DFT results

With transition-state theory on r2SCAN+rVV10, we obtain for the reaction O-H* + RuCp2 → O-Ru(C5H5)* + CpH (RuCp2 = bis(cyclopentadienyl)ruthenium) at a full inhibitor layer of trimethoxy(propyl)silane (bound by Si(nPr)(OMe)3 + H* → SiC5H13O2* + CH4O; 2.8 per nm²) on a-SiO2 with an OH site density of 4.1 sites/nm² (1.45 nm² cell, gas at 10 Pa) (remark: not checked against measurements; from a constrained structure, not a true saddle; one patch of a glass that a learned potential made; the slab has a lower form; with estimated vibrations) a log10 of the prefactor of the reaction from the adsorbed state in s⁻¹ at 250 °C of 11.6 and a log10[k(250 °C)/s⁻¹] for the adsorbed precursor state reacting of -41.2.
With transition-state theory on r2SCAN+rVV10, we obtain for the reaction HfCp(NMe2)3 → Hf(C5H5)(NMe2)2* + NMe2* (HfCp(NMe2)3 = (cyclopentadienyl)tris(dimethylamido)hafnium) at a full inhibitor layer of ethanol (bound by EtOH → C2H5O* + ½ H2; 5.7 per nm²), less one molecule per cell, on bare ruthenium(0001) (1.57 nm² cell, gas at 10 Pa) (remark: not checked against measurements; an unconfirmed saddle; the inhibitors move aside, over an unknown barrier; with estimated vibrations) a log10 of the prefactor of the reaction from the adsorbed state in s⁻¹ at 250 °C of 8.4 and a log10[k(250 °C)/s⁻¹] for the adsorbed precursor state reacting of -3.5.
Calculations on the reaction HfCp(NMe2)3 → Hf(C5H5)(NMe2)2* + NMe2* (HfCp(NMe2)3 = (cyclopentadienyl)tris(dimethylamido)hafnium) at a full inhibitor layer of (dimethylamino)trimethylsilane (bound by SiMe3(NMe2) → SiC5H14N* + ½ H2; 2.0 per nm²) on bare W(110) (1.48 nm² cell, gas at 10 Pa) with transition-state theory on r2SCAN+rVV10 (remark: not checked against measurements; from a constrained structure, not a true saddle; the inhibitors move aside, over an unknown barrier; with estimated vibrations) yield a log10 of the prefactor of the reaction from the adsorbed state in s⁻¹ at 250 °C of 8.2 and a log10[k(250 °C)/s⁻¹] for the adsorbed precursor state reacting of -18.9.
Calculations on the reaction Mo(PhEt)2 → Mo(PhEt)* + PhEt* (Mo(PhEt)2 = bis(ethylbenzene)molybdenum) at a full inhibitor layer of acetylacetone (enol) (bound by Hacac → C5H7O2* + ½ H2; 3.4 per nm²), less one molecule per cell, on bare TiN(100) (1.78 nm² cell, gas at 10 Pa) with transition-state theory on r2SCAN+rVV10 (remark: not checked against measurements; from a constrained structure, not a true saddle; its electronic state is in doubt; with estimated vibrations) yield a log10 of the prefactor of the reaction from the adsorbed state in s⁻¹ at 250 °C of 12.8 and a log10[k(250 °C)/s⁻¹] for the adsorbed precursor state reacting of -38.4.
Calculations on the reaction [C2H2N3]H* + MoCl5 → [C2H2N3]MoCl4* + HCl at a full inhibitor layer of 1,2,4-triazole (bound by triazole + OH* → C2H2N3* + H2O; 2.7 per nm²), less one molecule per cell, on amorphous Al2O3 with 7.2 OH per nm² (1.11 nm² cell, gas at 10 Pa) with transition-state theory on r2SCAN+rVV10 (remark: not checked against measurements; an unconfirmed saddle; one patch of a glass that a learned potential made; the slab has a lower form; with estimated vibrations) yield a log10 of the prefactor of the reaction from the adsorbed state in s⁻¹ at 400 °C of 13.2 and a log10[k(400 °C)/s⁻¹] for the adsorbed precursor state reacting of -9.9.
Calculations on the reaction O-H* + Ru(PhEt)(Et-chd) → O-Ru(Et-chd)(PhEt·H)* (Ru(PhEt)(Et-chd) = (1-ethyl-1,4-cyclohexadiene)(ethylbenzene)ruthenium) on a-HfO2 with an OH site density of 6.7 sites/nm² (1.19 nm² cell, gas at 10 Pa) with transition-state theory on r2SCAN+rVV10 (remark: this method missed its lab check on sticking probabilities; a lower path may exist; crowded by its periodic images; one patch of a glass that a learned potential made; with estimated vibrations) yield a log10 of the prefactor of the reaction from the adsorbed state in s⁻¹ at 250 °C of 12.2 and a log10[k(250 °C)/s⁻¹] for the adsorbed precursor state reacting of -6.2.
With transition-state theory on r2SCAN+rVV10, we obtain for the reaction [C4H7O2]* + HfCl4 → Cl* + [C4H7O2]HfCl3 at a full inhibitor layer of butanoic acid (bound by nPrCOOH + NH2* → C4H7O2* + NH3; 4.3 per nm²), less one molecule per cell, on amorphous Si3N4 with 4.3 NH2 and 4.3 NH per 100 Å² of surface (1.16 nm² cell, gas at 10 Pa) (remark: not checked against measurements; an unconfirmed saddle; its edge-sharing tetrahedra may be unusually reactive; one patch of a glass that a learned potential made; the slab has a lower form; with estimated vibrations) a log10 of the prefactor of the reaction from the adsorbed state in s⁻¹ at 250 °C of 13.1 and a log10[k(250 °C)/s⁻¹] for the adsorbed precursor state reacting of -6.5.